1. the reaction Al(C2H5)(Cp)* → Al(C2H5)* + (Cp)* on Al-terminated RuAl(100): r2SCAN+rVV10//rev-vdW-DF2 (remark: the same calculation in rev-vdW-DF2 missed its lab check; the barrier may be too low, as DFT didn't follow the whole path) activation energy from the adsorbed reactant 1.42 eV
2. the reaction Ru(acac)3* + H* → Ru(acac)2* + Hacac* on Ru(10-15), Hacac: acetylacetone (enol), acac: acetylacetonate: harmonic transition-state theory on rev-vdW-DF2 (remark: this method missed its lab check on barriers; a lower path, on which other bonds change too, may exist; the barrier may be far too high, as the path may not begin at the reactant's lowest pose; only an estimate, as no saddle converged) log₁₀(k1/s⁻¹), forward step, per site with θ = 1 for each adsorbed reactant, T = 200 °C -5.9, log₁₀(k1/s⁻¹), forward step, per site with θ = 1 for each adsorbed reactant, T = 300 °C -2.6, log₁₀(k1/s⁻¹), forward step, per site with θ = 1 for each adsorbed reactant, T = 400 °C -0.3, log10 of the backward rate constant in site⁻¹ s⁻¹ at 300 °C and unit coverages -11.6
3. θ-TaN(0001), with a full layer of NH in the places of the next N, HfCl4 adsorbed, 0.89 nm² cell: RPBE//r2SCAN+rVV10 (remark: not checked against measurements; its electronic state is in doubt) ΔE_ads for the molecularly adsorbed state (negative = stable) 0.57 eV
4. tetragonal Al3Zr in I4/mmm, #139, silicon atom occupying an aluminum lattice site, the 4d Al site, D023 structure: PBEsol + defect scattering theory (remark: not checked against measurements) Δρ0,avg/c in the dilute limit 2.20 μΩ cm per at.%
5. TiNiSi-type ScRuSi, (100) top surface, current in that plane and perpendicular to [010], single crystal with fully diffuse surfaces: r2SCAN + a Boltzmann size-effect model (remark: not checked against measurements; its bulk resistivity comes from a calculation that missed its lab check) thin-film resistivity at 295 K and 5 nm thickness 76.4 uOhm cm, thin-film resistivity at 295 K and 10 nm thickness 72.4 uOhm cm, thin-film resistivity at 295 K and 20 nm thickness 70.5 uOhm cm
6. a-InGaZnO4 obtained at a quenching rate of 3 K ps⁻¹, O atom (bonded to 2 In and 1 Zn; 3.41 Å from the defect) at an O vacancy (charge 0; the missing O was bonded to 2 Ga and 2 Zn; nearest metals Ga at 1.5 Å, Zn at 1.8 Å, Zn at 1.9 Å, Ga at 2.4 Å and Zn at 3.5 Å): r²SCAN (remark: such values missed their lab check; a learned potential made the glass) ¹⁷O quadrupolar coupling constant C_Q 4.85 MHz, quadrupole asymmetry parameter η 0.52
7. surface-hydroxylated hexagonal La2O3(0001) with a rearranged, OH-bearing structure, after replacement of 5.0 × 10¹⁴ OH/cm² with Br, removal of one surface atom as LaBr3(g), 1.20 nm² cell: RPBE//r2SCAN+rVV10 (remark: not checked against measurements; a rebuilt layer, which a real surface needn't reach; an upper bound) E_removal (easiest site found, any ligands from the surface) 2.81 eV
8. bare MgO(100) surface, surface O atom (bonded to 4 Mg, and to Al of the adsorbate; 0.3 Å above the adsorbate-free surface's top heavy atom) beside intact adsorbed AlMe2Cl, coverage 0.71 per nm²: r2SCAN ΔSCF on r2SCAN+rVV10 geometries (remark: its lab check passed, but had no case like this) O 1s binding energy (referenced to the vacuum level of the adsorbate-free surface, calibrated to one measured line) 534.92 eV, O 1s core-level shift with respect to the substrate line 1.05 eV, initial-state component of the O 1s binding energy shift with respect to the substrate line 1.19 eV, relaxation contribution to the O 1s chemical shift with respect to the substrate peak -0.14 eV